- Mg3Zn2O5 in Immm, (010) surface, 8.6 Å film: DFT-r2SCAN ionization energy 5.29 eV
- InGaP2 (100) in Pmn2_1, slab thickness = 6.1 Å: PBEsol+D3(BJ) ionization energy 5.57 eV
- molybdite (MoO3), free-standing 2D crystal, thickness 1 layer: HSE06@PBE ionization energy 9.57 eV [measured: MoO3 (Pnma): ionisation energy 9.5 eV]
- cotunnite-type CaF2 (010), slab thickness = 3.6 Å: DFT-PBEsol ionization energy 9.25 eV [measured: CaF2 (Fm-3m): ionisation energy 11.96 eV (printed as work function, counted from valence band top)]
- Sn2GeSe6 in C2/m, sheet, 1 layer: DFT (LDA) ionization energy 5.81 eV
- chalcopyrite CuInS2 in I-42d, (110) surface, 7.8 Å film: DFT-PBEsol ionization energy 5.14 eV [measured: CuInS2 (I-42d): ionisation energy 5.05 eV]
- Sn3Ge in P3m1, (11-20) surface, 6.8 Å film, hydrogen-capped: DFT-r2SCAN ionization energy 5.11 eV
- InGa3As4 (010) in Cm, slab thickness = 6.2 Å: DFT-PBEsol ionization energy 5.24 eV